{"formula": "Na2Sr2PbO5", "sg": "P-1", "xc": "r²SCAN", "Debye-averaged speed of sound [km s⁻¹]": 3.21, "highest acoustic velocity v_max over all propagation directions [km s⁻¹]": 5.35, "minimum sound velocity over all directions [km s⁻¹]": 2.63, "characteristic acoustic impedance of the polycrystalline material [MRayl]": 28.6, "amorphous limit of the lattice thermal conductivity at 300 K from the Cahill model [W/(m K)]": 0.90}
{"formula": "zircon-type ThSiO₄", "xc": "r²SCAN", "Debye-averaged speed of sound [km s⁻¹]": 3.27, "highest acoustic velocity v_max over all propagation directions [km s⁻¹]": 7.77, "minimum sound velocity over all directions [km s⁻¹]": 1.50, "characteristic acoustic impedance of the polycrystalline material [MRayl]": 41.4, "amorphous limit of the lattice thermal conductivity at 300 K from the Cahill model [W/(m K)]": 1.03}